a nonpolar o-phase (Pbcn) HfO₂ (100) film with 6 layers of metal ions and vacuum on both sides (indexed in a 4.9 × 5.7 × 5.2 Å basis, double-sided replacement of oxygen with NH, 1 per side per 30 Å² cell) was studied in r2SCAN+rVV10 (remark: not checked against measurements), where its absolute in-plane polar displacement of the cations with respect to the anions at mid-film equals 0.048 Å and its out-of-plane polar displacement of cations relative to anions at the film centre (magnitude) equals 0.000 Å.
Within r2SCAN+rVV10, a free-standing (-101) slab of monoclinic (P21/c) ZrO₂ with 8 cation layers (1 × 3 O removed and 1 × 2 N added per 35 Å² of each surface) (remark: not checked against measurements) is found to have an absolute in-plane polar displacement of the cations with respect to the anions at mid-film of 0.056 Å and an out-of-plane polar displacement of cations relative to anions at the film centre (magnitude) of 0.000 Å.
Within r2SCAN+rVV10, a suspended 6-cation-layer-thick TiO₂ membrane cut parallel to the (112) plane of anatase (I41/amd) (1 × 3 O removed and 1 × 2 N added per 29 Å² of each surface) (remark: not checked against measurements) is found to have an absolute in-plane polar displacement of the cations with respect to the anions at mid-film of 0.042 Å and an out-of-plane polar displacement of cations relative to anions at the film centre (magnitude) of 0.000 Å.
a free-standing (-101) film of 8 cation layers cut from monoclinic (P21/c) Hf0.5Zr0.5O2 (Hf and Zr in alternate planes, at +1.5% biaxial strain, bare) was studied in r2SCAN+rVV10 (remark: not checked against measurements), where its absolute in-plane polar displacement of the cations with respect to the anions at mid-film equals 0.045 Å and its out-of-plane polar displacement of cations relative to anions at the film centre (magnitude) equals 0.000 Å.